First-principles data

1. a-In–Ga–Zn–O with cation ratio In:Ga:Zn = 1:3:6, Zn atom (bonded to 4 O at 1.92 to 2.08 Å), melt-quench model no. 5, without defects: DFT-r2SCAN (remark: such values missed their lab check; a learned potential made the glass) quadrupole coupling C_Q of ⁶⁷Zn 22.2 MHz, field-gradient asymmetry η 0.40
2. amorphous In-Zn oxide (In:Zn = 1:5), Zn atom (bonded to 4 O; 2.98 Å from the defect) at an O vacancy with one H 3.5 Å away (charge -1; as H on metal; the missing O was bonded to 1 In and 3 Zn; the metals nearest to the vacant site are In at 1.6 Å, Zn at 1.9 Å, Zn at 2.6 Å, Zn at 2.6 Å and Zn at 3.0 Å): DFT-r2SCAN (remark: such values missed their lab check; a learned potential made the glass; metals trap two of the electrons, and in HSE06 such forms are almost never as stable as charge +1; includes a lasting rearrangement of the glass) quadrupole coupling C_Q of ⁶⁷Zn -22.6 MHz, field-gradient asymmetry η 0.53
3. amorphous ternary oxide containing indium and zinc in a mole ratio of 1 to 3, Zn atom (bonded to 4 O; 2.41 Å from the defect) at interstitial H (charge +1; as a hydroxyl; nearest metals Zn at 2.3 Å, Zn at 2.4 Å, In at 2.7 Å, Zn at 2.9 Å and Zn at 3.2 Å): LAK on r2SCAN geometries (remark: such values missed their lab check; a learned potential made the glass; includes a lasting rearrangement of the glass) quadrupole coupling C_Q of ⁶⁷Zn 26.8 MHz
4. amorphous ternary oxide containing gallium and zinc in a mole ratio of 1 to 5, Zn atom (bonded to 4 O; 3.28 Å from the defect) at interstitial H (charge +1; as a hydroxyl; nearest metals Zn at 2.3 Å, Zn at 2.4 Å, Zn at 2.4 Å, Ga at 2.6 Å and Zn at 3.1 Å): HSE06 on r2SCAN geometries (remark: such values missed their lab check; a learned potential made the glass; includes a lasting rearrangement of the glass) quadrupole coupling C_Q of ⁶⁷Zn -6.1 MHz
5. amorphous In-Ga-Zn oxide (In:Ga:Zn = 10:1:1), Zn atom (bonded to 5 O; to 4 O without the defect; 3.73 Å from the defect) at an O vacancy (charge +2; the missing O was bonded to 4 In; nearest metals In at 2.0 Å, In at 2.2 Å, In at 2.3 Å, In at 2.3 Å and Ga at 3.4 Å): DFT-r2SCAN (remark: such values missed their lab check; a learned potential made the glass; the sign means little, as η is near 1) quadrupole coupling C_Q of ⁶⁷Zn -16.0 MHz, field-gradient asymmetry η 0.99
6. a-In–Ga–Zn–O with cation ratio In:Ga:Zn = 1:1:2, Zn atom (neighbours O at 1.97, 1.99 and 2.00 Å; H at 1.58 Å; nearest metal Zn at 2.91 Å; 1.58 Å from the defect) at an O vacancy holding one H (charge -1; as H on metal; the missing O was bonded to 1 In, 1 Ga and 2 Zn; nearest metals In at 1.7 Å, Zn at 2.1 Å, Zn at 2.2 Å, Ga at 2.6 Å and Ga at 3.5 Å): LAK on r2SCAN geometries (remark: such values missed their lab check; a learned potential made the glass; metals trap two of the electrons, and in HSE06 such forms are almost never as stable as charge +1) quadrupole coupling C_Q of ⁶⁷Zn -19.0 MHz, field-gradient asymmetry η 0.23
7. amorphous ternary oxide containing indium and zinc in a mole ratio of 1 to 2, Zn atom (bonded to 4 O; 3.46 Å from the defect) at an O vacancy (charge +2; the missing O was bonded to 4 Zn; nearest metals Zn at 2.0 Å, Zn at 2.1 Å, Zn at 2.3 Å, Zn at 2.5 Å and Zn at 3.5 Å): DFT-r2SCAN (remark: such values missed their lab check; a learned potential made the glass; includes a lasting rearrangement of the glass) quadrupole coupling C_Q of ⁶⁷Zn -23.2 MHz, field-gradient asymmetry η 0.26
8. a-In–Ga–Zn–O with cation ratio In:Ga:Zn = 1:2:1, Zn atom (bonded to 4 O; 2.75 Å from the defect) at an O vacancy holding one H (charge +1; as H on metal; the missing O was bonded to 1 In and 2 Ga; nearest metals Ga at 1.8 Å, In at 2.3 Å, Zn at 2.8 Å, Zn at 2.8 Å and Zn at 3.1 Å): DFT-r2SCAN (remark: such values missed their lab check; a learned potential made the glass) quadrupole coupling C_Q of ⁶⁷Zn 12.6 MHz, field-gradient asymmetry η 0.74
9. a-In–Ga–Zn–O with cation ratio In:Ga:Zn = 3:2:1, Zn atom (bonded to 4 O; 1.88 Å from the defect) at an O vacancy with one H 6.8 Å away (charge +1; as H on metal; the missing O was bonded to 2 In, 1 Ga and 1 Zn; the metals nearest to the vacant site are Zn at 1.9 Å, In at 1.9 Å, Ga at 2.3 Å, In at 2.5 Å and In at 3.4 Å): DFT-r2SCAN (remark: such values missed their lab check; a learned potential made the glass; includes a lasting rearrangement of the glass) quadrupole coupling C_Q of ⁶⁷Zn 29.7 MHz, field-gradient asymmetry η 0.61
10. amorphous ternary oxide containing gallium and zinc in a mole ratio of 1 to 2, Zn atom (bonded to 4 O; 2.45 Å from the defect) at interstitial H (charge -1; as a hydroxyl; nearest metals Zn at 2.4 Å, Zn at 2.4 Å, Zn at 2.4 Å, Zn at 2.7 Å and Ga at 2.9 Å): HSE06 on r2SCAN geometries (remark: such values missed their lab check; a learned potential made the glass; it may ionize in a larger cell; metals trap two of the electrons, and in HSE06 such forms are almost never as stable as charge +1; includes a lasting rearrangement of the glass) quadrupole coupling C_Q of ⁶⁷Zn -27.4 MHz
11. amorphous In-Ga-Zn oxide (In:Ga:Zn = 3:1:1), Zn atom (bonded to 4 O; 2.20 Å from the defect) at an O vacancy holding one H (charge -1; as H on metal; the missing O was bonded to 3 In and 1 Zn; nearest metals In at 2.0 Å, Zn at 2.2 Å, In at 2.3 Å, In at 2.3 Å and Ga at 3.0 Å): DFT-r2SCAN (remark: such values missed their lab check; a learned potential made the glass; it may ionize in a larger cell; metals trap two of the electrons, and in HSE06 such forms are almost never as stable as charge +1; includes a lasting rearrangement of the glass) quadrupole coupling C_Q of ⁶⁷Zn -27.1 MHz, field-gradient asymmetry η 0.83
12. amorphous ternary oxide containing gallium and zinc in a mole ratio of 1 to 1, Zn atom (bonded to 4 O; to 5 O without the defect; 2.42 Å from the defect) at interstitial H (charge -1; as H on metal; nearest metals Zn at 1.6 Å, Zn at 2.2 Å, Zn at 2.4 Å, Zn at 2.8 Å and Ga at 2.8 Å): DFT-r2SCAN (remark: such values missed their lab check; a learned potential made the glass; usually not the lowest form at this charge; includes a lasting rearrangement of the glass) quadrupole coupling C_Q of ⁶⁷Zn 36.0 MHz, field-gradient asymmetry η 0.30
13. a-In–Ga–Zn–O with cation ratio In:Ga:Zn = 1:4:1, Zn atom (bonded to 4 O at 1.96 to 2.00 Å) (the higher in coupling of 2 such), melt-quench model no. 3, without defects: HSE06 on r2SCAN geometries (remark: such values missed their lab check; a learned potential made the glass) quadrupole coupling C_Q of ⁶⁷Zn 18.8 MHz
14. amorphous ternary oxide containing gallium and zinc in a mole ratio of 2 to 1, Zn atom (bonded to 4 O at 1.91 to 2.07 Å), melt-quench model no. 8, without defects: DFT-r2SCAN (remark: such values missed their lab check; a learned potential made the glass) quadrupole coupling C_Q of ⁶⁷Zn -14.6 MHz, field-gradient asymmetry η 0.44
15. amorphous In-Ga-Zn oxide (In:Ga:Zn = 4:1:1), Zn atom (bonded to 4 O; 3.98 Å from the defect) at an O vacancy with one H 2.9 Å away (charge -1; as H on metal; the missing O was bonded to 3 In and 1 Zn; the metals nearest to the vacant site are In at 1.9 Å, In at 2.1 Å, Zn at 2.2 Å, In at 2.2 Å and In at 3.6 Å): LAK on r2SCAN geometries (remark: such values missed their lab check; a learned potential made the glass; it may ionize in a larger cell; metals trap two of the electrons, and in HSE06 such forms are almost never as stable as charge +1) quadrupole coupling C_Q of ⁶⁷Zn -16.0 MHz
16. a-In–Ga–Zn–O with cation ratio In:Ga:Zn = 5:1:3, Zn atom (bonded to 4 O; 2.68 Å from the defect) at interstitial H (charge -1; as H on metal; nearest metals In at 1.8 Å, In at 1.9 Å, Zn at 2.7 Å, Zn at 3.4 Å and In at 3.4 Å): DFT-r2SCAN (remark: such values missed their lab check; a learned potential made the glass; usually not the lowest form at this charge; includes a lasting rearrangement of the glass) quadrupole coupling C_Q of ⁶⁷Zn 17.4 MHz, field-gradient asymmetry η 0.12
17. amorphous ternary oxide containing indium and zinc in a mole ratio of 1 to 1, Zn atom (bonded to 4 O; 3.90 Å from the defect) at interstitial H (charge -1; as H on metal; nearest metals Zn at 1.6 Å, Zn at 1.7 Å, In at 3.3 Å, Zn at 3.5 Å and In at 3.6 Å): HSE06 on r2SCAN geometries (remark: such values missed their lab check; a learned potential made the glass; usually not the lowest form at this charge) quadrupole coupling C_Q of ⁶⁷Zn 33.0 MHz
18. a-In–Ga–Zn–O with cation ratio In:Ga:Zn = 1:1:4, Zn atom (bonded to 4 O; 3.41 Å from the defect) at an O vacancy holding one H (charge -1; as H on metal; the missing O was bonded to 2 Ga and 2 Zn; nearest metals Zn at 1.3 Å, Ga at 1.9 Å, Ga at 2.4 Å, Zn at 2.5 Å and Zn at 2.9 Å): HSE06 on r2SCAN geometries (remark: such values missed their lab check; a learned potential made the glass; metals trap two of the electrons, and in HSE06 such forms are almost never as stable as charge +1) quadrupole coupling C_Q of ⁶⁷Zn -9.5 MHz
19. a-In–Ga–Zn–O with cation ratio In:Ga:Zn = 1:3:2, Zn atom (bonded to 5 O at 1.93 to 2.23 Å), melt-quench model no. 6, without defects: DFT-r2SCAN (remark: such values missed their lab check; a learned potential made the glass) quadrupole coupling C_Q of ⁶⁷Zn -22.0 MHz, field-gradient asymmetry η 0.57
20. amorphous In-Ga-Zn oxide (In:Ga:Zn = 3:1:2), Zn atom (neighbours O at 1.91, 1.91, 2.09 and 2.21 Å; nearest metal Ga at 3.12 Å; 2.15 Å from the defect) at an O vacancy (charge +2; the missing O was bonded to 2 In and 1 Zn; nearest metals Zn at 2.2 Å, In at 2.3 Å, In at 2.4 Å, Zn at 2.7 Å and In at 3.0 Å): DFT-r2SCAN (remark: such values missed their lab check; a learned potential made the glass; includes a lasting rearrangement of the glass; the sign means little, as η is near 1) quadrupole coupling C_Q of ⁶⁷Zn 28.0 MHz, field-gradient asymmetry η 0.89
21. a-In–Ga–Zn–O with cation ratio In:Ga:Zn = 2:1:2, Zn atom (bonded to 5 O; 3.43 Å from the defect) at an O vacancy holding one H (charge -1; as H on metal; the missing O was bonded to 1 Ga and 3 Zn; nearest metals Zn at 1.7 Å, Ga at 2.1 Å, Zn at 2.5 Å, Zn at 2.8 Å and In at 2.8 Å): HSE06 on r2SCAN geometries (remark: such values missed their lab check; a learned potential made the glass; it may ionize in a larger cell; metals trap two of the electrons, and in HSE06 such forms are almost never as stable as charge +1) quadrupole coupling C_Q of ⁶⁷Zn 9.9 MHz
22. a-In–Ga–Zn–O with cation ratio In:Ga:Zn = 5:1:6, Zn atom (bonded to 3 O at 1.82 to 2.06 Å), melt-quench model no. 5, without defects: DFT-r2SCAN (remark: such values missed their lab check; a learned potential made the glass; the sign means little, as η is near 1) quadrupole coupling C_Q of ⁶⁷Zn 51.5 MHz, field-gradient asymmetry η 0.91
23. amorphous ternary oxide containing indium and zinc in a mole ratio of 5 to 1, Zn atom (bonded to 4 O; 3.71 Å from the defect) at interstitial H (charge -1; as a hydroxyl; nearest metals In at 2.6 Å, In at 2.7 Å, In at 2.7 Å, In at 3.0 Å and In at 3.1 Å): DFT-r2SCAN (remark: such values missed their lab check; a learned potential made the glass; it may ionize in a larger cell; metals trap two of the electrons, and in HSE06 such forms are almost never as stable as charge +1; includes a lasting rearrangement of the glass) quadrupole coupling C_Q of ⁶⁷Zn -14.3 MHz, field-gradient asymmetry η 0.89